Computed values

Task: estimate the PBEsol result for Cs4AsP5 (Cm).
Answer: electron effective mass 0.55 electron masses

Q: What does HISS+SOC give for MoSSe (Pnnm) (remark: doubtful)?
A: The electron effective mass is 0.52 electron masses.

Q: What does PBEsol give for Ga₅As₃Se₃ (Pmm2)?
A: The electron effective mass is 0.07 electron masses.

Q: What does HSE06 give for Cs₂MgBr₂Cl₂ (I4/mmm)?
A: The electron effective mass is 0.39 electron masses.

Task: estimate the PBEsol result for LiLuSeS (P1) (remark: doubtful).
Answer: electron effective mass 0.39 electron masses

Q: What does HLE16 give for aluminum nitride (AlN) (Fm3̄m)?
A: The electron effective mass is 0.42 electron masses.

Task: estimate the HSE06 result for Li₂AgAsS₄ (I4̄2m).
Answer: electron effective mass 0.65 electron masses

Q: What does WC give for AgAlSiTe₄ (I4̄)?
A: The electron effective mass is 0.45 electron masses.

Q: What does r2SCAN+D3(BJ) give for a sheet of SnTeS₄ (Pmn2₁) (3 layers) (remark: doubtful)?
A: The electron effective mass is 0.44 electron masses.

Task: estimate the HSEsol result for a sheet of HgHI (P1) (1 layer).
Answer: electron effective mass 0.29 electron masses

Task: estimate the LDA result for NaAlPb₂O₆ (sodium aluminum lead oxide) (R3).
Answer: electron effective mass 0.29 electron masses

Task: estimate the r2SCAN+rVV10 result for a sheet of Hf₃TiS₄Se₄ (Cm) (1 layer).
Answer: electron effective mass 0.50 electron masses

Task: estimate the r2SCAN result for Ca₈BiAs₃O₂ (Amm2).
Answer: electron effective mass 0.28 electron masses

Q: What does HSE06 give for Cu₂CdI₄ (copper cadmium iodide) (Fmm2)?
A: The electron effective mass is 0.27 electron masses.

Q: What does MGGAC give for Rb₂TeSeS₄ (P1)?
A: The electron effective mass is 0.99 electron masses.

Q: What does PBEsol give for NaGaPH (Cmc21) (remark: doubtful)?
A: The electron effective mass is 0.32 electron masses.